First-principles data

HSE06 predicts that an As_{Ge} center in ZrNiGe in P4/nmm, no. 129 (site fraction 1/8) has a substitutional energy of -0.82 eV.